DFT results

[DFT (r2SCAN)] CdHgRu4P2 [C2/m], 2/2 SL: average distance from Hg to its 13 nearest neighbors = 3.021 Å, average distance from Cd to its 13 nearest neighbors = 3.008 Å